Calculated properties

According to HSE06, TiSi3C4 [Cm] has a calculated band gap of 2.3 eV.
Measurements on YScO3 (phase not stated) find a band gap of 5.8 eV (film, co-sputtered on Ge). According to PBEsol, YScO3 [R-3, no. 148] (keeping the ScInO3 lattice) has a calculated band gap of 4.5 eV.